Calculated properties

## trigonal AlSi₂SrZn [P3m1]
GGA-PBE results
lowest zone-centre optic mode frequency (negative when imaginary): 77.78 cm^-1

## BaNbMnAs2 [I-4m2]
PET-OMat-S (machine-learned potential) results
lowest zone-centre optic mode frequency (negative when imaginary): 81.97 cm^-1

## monoclinic CoGeIrSi [P2₁]
PET-OMat-S (machine-learned potential) results
lowest zone-centre optic mode frequency (negative when imaginary): 78.99 cm^-1

## Ti3Nb3Bi2 [R32]
GGA-PBEsol results
lowest zone-centre optic mode frequency (negative when imaginary): 69.45 cm^-1

## orthorhombic CN₃Nb₂V₂ [Imm2]
MACE-MPA-0 (machine-learned potential) results
lowest zone-centre optic mode frequency (negative when imaginary): 154.4 cm^-1

## rhombohedral Cd₅SeTe₄ [R3m]
bond-order (force field) results
lowest zone-centre optic mode frequency (negative when imaginary): 27.73 cm^-1

## hexagonal CdMgTe₃Zn [P6₃mc]
PET-OMAD-S (machine-learned potential) results
lowest zone-centre optic mode frequency (negative when imaginary): 18.35 cm^-1

## trigonal AgGaO₂ [P3m1]
MACE-MPA-0 (machine-learned potential) results
lowest zone-centre optic mode frequency (negative when imaginary): 13.58 cm^-1

## monoclinic GeSiTi₂ [P2₁/m]
PET-MAD-S 1.6 (machine-learned potential) results
lowest zone-centre optic mode frequency (negative when imaginary): 85.93 cm^-1

## orthorhombic PdSi₂Ti [Pmn2₁]
PET-MAD-S 1.6 (machine-learned potential) results
lowest zone-centre optic mode frequency (negative when imaginary): 82.58 cm^-1

## orthorhombic NbSi₆Ta₂ [C222]
MACE-MPA-0 (machine-learned potential) results
lowest zone-centre optic mode frequency (negative when imaginary): 123.8 cm^-1

## monoclinic C₅NTi₆ [C2/m]
PET-OMAD-S (machine-learned potential) results
lowest zone-centre optic mode frequency (negative when imaginary): 239.2 cm^-1

## orthorhombic AsGa₃PSb [Imm2]
PET-OMat-S+D3(BJ) (machine-learned potential) results
lowest zone-centre optic mode frequency (negative when imaginary): 57.17 cm^-1

## Mn2CoNi [P4/mmm]
PET-OMat-S (machine-learned potential) results
lowest zone-centre optic mode frequency (negative when imaginary): 182.9 cm^-1

## tetragonal Al₂NiTa [I4̄m2]
LDA results
lowest zone-centre optic mode frequency (negative when imaginary): 123.0 cm^-1

## trigonal C₂SiTi [P3m1]
PET-MAD-S 1.6 (machine-learned potential) results
lowest zone-centre optic mode frequency (negative when imaginary): 236.2 cm^-1

## tetragonal N₃NbTi₂ [I4/mmm]
PET-OMat-S (machine-learned potential) results
lowest zone-centre optic mode frequency (negative when imaginary): -120.0 cm^-1

## monoclinic Hf₂S₄Se₂Zr [C2/m]
PET-OMAD-S+D3(BJ) (machine-learned potential) results
lowest zone-centre optic mode frequency (negative when imaginary): 60.19 cm^-1

## orthorhombic C₂SiW [Pmn2₁]
MACE-MPA-0 (machine-learned potential) results
lowest zone-centre optic mode frequency (negative when imaginary): 94.32 cm^-1

## monoclinic CHf₄N₃ [C2/m]
GGA-PBEsol results
lowest zone-centre optic mode frequency (negative when imaginary): 123.8 cm^-1

## orthorhombic AsNbPTa [Imm2]
GGA-PBE results
lowest zone-centre optic mode frequency (negative when imaginary): 152.1 cm^-1

## rhombohedral BiSbSeTe₂ [R3m]
RPBE+D3 results
lowest zone-centre optic mode frequency (negative when imaginary): 43.46 cm^-1

## trigonal CHfMo [P3m1]
MACE-MPA-0 (machine-learned potential) results
lowest zone-centre optic mode frequency (negative when imaginary): 112.5 cm^-1

## rhombohedral CdSb₂Sn [R3m]
PET-OMAD-S (machine-learned potential) results
lowest zone-centre optic mode frequency (negative when imaginary): 31.52 cm^-1